Formula, Symmetry, Functional, Volume [Å³/atom]
monoclinic GaInAl2Te2Se2, "Pm, #6", PET-MAD-S 1.6+D3(BJ) (machine-learned potential), 28.5